DFT results

According to DD-r2SCANH, HfGe2Si3N8 (space group #9) has a computed Eg of 5.29 eV.
According to PBEsol+DMFT, Ti2MnSe3S3 (space group Cm) has a computed Eg of 0.00 eV.
According to PBEsol, Pb3STe2 (space group #71) (+3% biaxial strain in the (010) plane) has a computed Eg of 0.36 eV.
According to TM, A-type Lu2O3 has a computed Eg of 3.75 eV. As measured, Lu2O3 (cubic, Ia-3) has a band gap of 5.8 eV.
At the PBEsol level, TaNb4VC3 (space group Cm) shows a computed Eg of 0.00 eV.
According to PBEsol, Fe2CrCSn (space group #123) has a computed Eg of 0.00 eV.
At the r2SCAN level, NbCoSn (space group #189) shows a computed Eg of 0.00 eV.
At the r2SCAN level, Hf2ZrTiO8 (space group C2/m) (+1% biaxial strain in the (001) plane) shows a computed Eg of 2.90 eV.
According to LDA, Ru7Ni (space group #225) has a computed Eg of 0.00 eV.
At the vdW-DF-cx level, Tl4F3Br (space group #47) shows a computed Eg of 1.52 eV.
According to PBEsol, HfMoZr4N6 (space group #6) (-1.2% uniaxial strain along [001]) has a computed Eg of 0.00 eV.
According to SOGGA, CoAu2CuBi2 (space group #12) has a computed Eg of 0.00 eV.
At the TM level, LaIrSiP (space group P4/nmm) shows a computed Eg of 0.00 eV.
At the HSE06 level, Rb2Cd2AsBi (space group P4mm) shows a computed Eg of 0.34 eV.
According to HSE06, RbYbSe2 (space group R-3m) (+1% biaxial strain in the (0001) plane) (remark: doubtful: two programs disagree under PBEsol; 4f levels left out) has a computed Eg of 2.92 eV.
According to rev-vdW-DF2, GeSeTe (space group P1) has a computed Eg of 0.00 eV.